First-principles data

When a C antisite on the Si site complexed with C-site Cl (C_Si–Cl_C) in 4H-silicon carbide (4H polytype, charge 0, spin 1/2, on the hexagonal site of C and the quasi-cubic site of Si, about Cs symmetry, nucleus: C with 4 Si at 1.88 to 1.89 Å, 4.4 Å from the atom with the most spin) is calculated with r2SCAN on HSE06 geometries (remark: in a test radical the isotropic part was over 25% off the all-electron value), the isotropic ¹³C hyperfine coupling a is 25.4 MHz and the axial ¹³C hyperfine coupling b (A∥ = a + 2b) is 1.38 MHz.